crystal & symmetry & method & remark & result \\
\hline
MnTe2Zn & P312 & SevenNet-l3i5 (machine-learned potential) & not the ground state & arithmetic mean of the Voigt and Reuss shear moduli 9.48 GPa; polycrystalline Young's modulus (Hill) 26.55 GPa; C11 63.86 GPa; C12 41.81 GPa; C13 32.93 GPa; C33 60.04 GPa \\
In5PAs4 & R3m & MACE-MPA-0 (machine-learned potential) & - & arithmetic mean of the Voigt and Reuss shear moduli 21.93 GPa; polycrystalline Young's modulus (Hill) 58.15 GPa; C11 91.73 GPa; C12 40.91 GPa; C13 34.40 GPa; C33 98.65 GPa \\
C10GeSi12Sn & Amm2 & MACE-MPA-0 (machine-learned potential) & - & arithmetic mean of the Voigt and Reuss shear moduli 96.36 GPa; polycrystalline Young's modulus (Hill) 243.3 GPa; highest Gamma-point phonon wavenumber of the calculated cell 805.0 cm-1; mixing enthalpy with respect to Pmm2 Si6C5Ge and Pmm2 Si6C5Sn 1.904 meV per atom; ν_VRH 0.263; v_L (polycrystal) 8.991 km s⁻¹ \\
CdHgMgZnSe4 & Aem2 & PET-MAD-S 1.6 (machine-learned potential) & - & arithmetic mean of the Voigt and Reuss shear moduli 17.86 GPa; polycrystalline Young's modulus (Hill) 47.93 GPa; highest Gamma-point phonon wavenumber of the calculated cell 285.6 cm-1; mixing enthalpy with respect to Pmm2 CdHgZn2Se4 and Pmm2 CdHgMg2Se4 1.566 meV per atom \\
CdHgSTe & P3m1 & SevenNet-l3i5 (machine-learned potential) & - & arithmetic mean of the Voigt and Reuss shear moduli 10.48 GPa; polycrystalline Young's modulus (Hill) 28.73 GPa; C11 50.86 GPa; C12 33.03 GPa; C13 26.02 GPa; C33 62.04 GPa \\
InGaSb2 & P3m1 & DFT (PBE) & - & arithmetic mean of the Voigt and Reuss shear moduli 21.80 GPa; polycrystalline Young's modulus (Hill) 55.23 GPa; C11 69.70 GPa; C12 27.09 GPa; C13 18.97 GPa; C33 86.15 GPa \\
Co9Ta2Ti & P3m1 & SevenNet-0 (machine-learned potential) & - & arithmetic mean of the Voigt and Reuss shear moduli 40.91 GPa; polycrystalline Young's modulus (Hill) 114.8 GPa; C11 277.3 GPa; C12 166.8 GPa; C13 151.0 GPa; C33 272.8 GPa \\
As3P & R-3m & DFT-LDA & - & arithmetic mean of the Voigt and Reuss shear moduli 46.01 GPa; polycrystalline Young's modulus (Hill) 111.2 GPa; C11 157.6 GPa; C12 48.31 GPa; C13 36.01 GPa; C33 67.97 GPa \\
Ca4GeO2SnSr2 & Cmmm & DFT (PBEsol) & doubtful & arithmetic mean of the Voigt and Reuss shear moduli 46.10 GPa; polycrystalline Young's modulus (Hill) 108.8 GPa; ν_VRH 0.180; v_L (polycrystal) 5.372 km s⁻¹; polycrystalline shear wave velocity 3.356 km s⁻¹; elastic-constant Debye temperature T_D 388.9 K \\
ordered Si0.375Ge0.625 & P-43m & Tersoff (force field) & - & arithmetic mean of the Voigt and Reuss shear moduli 57.20 GPa; polycrystalline Young's modulus (Hill) 139.7 GPa; mixing energy relative to Si and Ge in the Fd-3m structure 7.829 meV per atom; ν_VRH 0.221; H_V (empirical estimate) 8.637 GPa; v_L (polycrystal) 6.097 km s⁻¹ \\
Cd5SSe2Te2 & Cm & Stillinger-Weber (force field) & - & arithmetic mean of the Voigt and Reuss shear moduli 26.25 GPa; polycrystalline Young's modulus (Hill) 66.83 GPa; highest Gamma-point phonon wavenumber of the calculated cell 351.1 cm-1; ν_VRH 0.273; v_L (polycrystal) 3.847 km s⁻¹; polycrystalline shear wave velocity 2.149 km s⁻¹ \\
GaPRu2 & P21 & PET-OMAD-S (machine-learned potential) & - & arithmetic mean of the Voigt and Reuss shear moduli 87.95 GPa; polycrystalline Young's modulus (Hill) 227.3 GPa; ν_VRH 0.292; v_L (polycrystal) 5.668 km s⁻¹; polycrystalline shear wave velocity 3.071 km s⁻¹; elastic-constant Debye temperature T_D 428.7 K \\